TlInSnBr4 (Cmcm, No. 63) was studied in r2SCAN+rVV10, where its energy above hull equals 123 meV/atom, its cohesive energy equals 2.80 eV/atom, its density equals 4.76 g/cm³ and its formation energy with spin-orbit coupling equals -0.708 eV/atom.

MnAu6Ga2 (C2/c) was studied in r²SCAN, where its quadrupole coupling size (Ga) equals 19.2 MHz and its highest NQR line (Ga) equals 9.70 MHz.

Within r2SCAN+rVV10, C4H14Br4N2Pb (P-1) is found to have a mean Bader charge (N) of -1.13 e, a mean Bader charge (H) of 0.23 e, a mean Bader charge (Pb) of 1.19 e, a mean Bader charge (C) of 0.14 e and a mean Bader charge (Br) of -0.68 e.

ScMg6Ag (P4/mmm, No. 123) was studied in r²SCAN, where its mean Bader charge (Sc) equals 0.88 e, its mean Bader charge (Mg) equals 0.43 e and its mean Bader charge (Ag) equals -3.49 e.

Within r²SCAN, Y5Ru3 (I4/mcm, No. 140) is found to have a mean Bader basin volume (Y) of 18.0 Å³ and a mean Bader basin volume (Ru) of 32.9 Å³.

SnGeMoO6 (P42nm) was studied in HSE, where its computed least direct gap equals 1.99 eV.

Within r²SCAN, KNa2YSi6O15 (Imma, No. 74) is found to have a gap slope with pressure of 72.3 meV/GPa, a computed gap slope with log volume of -4.67 eV, a computed least direct gap slope with log volume of -4.72 eV and a hydrostatic bulk modulus of 64.7 GPa.

V3O4F2 (P21) was studied in r2SCAN+U, where its log moment slope with log volume equals 0.05 and its hydrostatic bulk modulus equals 173 GPa.

CoMn2S4 (Fd-3m, No. 227) was studied in r²SCAN, where its field gradient's asymmetry (S) equals 0.00, its quadrupole coupling size (S) equals 0.394 MHz and its highest NQR line (S) equals 0.197 MHz.

Within r²SCAN, HfTiON2 (I4mm, No. 107) is found to have a r2SCAN gap without the coupling of 1.38 eV.

Within HSE, AgAuSe (C2/m) is found to have a computed band gap of 0.00 eV.

CaAs2 (Pnma, No. 62) was studied in r²SCAN, where its states at the Fermi level per eV per atom of its element (Ca 3d) equals 0.048, its states at the Fermi level per eV per atom of its element (As 4s) equals 0.011 and its states at the Fermi level per eV per atom of its element (As 4p) equals 0.067.

Mg4IrIn3 (P4/mmm, No. 123) was studied in r²SCAN, where its elastic constant (C11) equals 109 GPa, its elastic constant (C12) equals 35.0 GPa, its elastic constant (C13) equals 47.9 GPa, its elastic constant (C33) equals 61.2 GPa, its elastic constant (C44) equals 17.2 GPa and its elastic constant (C66) equals 41.7 GPa.

Within r²SCAN, ZrTi6Sn4 (R-3m, No. 166) is found to have a computed band gap of 0.00 eV.

Within r²SCAN, CeZr2GeO8 (I-42m) is found to have an energy above hull of 38 meV/atom, a cohesive energy of 6.72 eV/atom and a density of 6.15 g/cm³.

Within r²SCAN, Sm3FeAlS7 (P63, No. 173) is found to have a largest spin moment within a sphere without 4f moments of 3.34 μB, a mean spin splitting in the top 1 eV of filled states of 0.017 eV, a mean spin splitting in the bottom 1 eV of empty states of 0.009 eV and a best other order less best altermagnet of 0.0 meV per magnetic atom.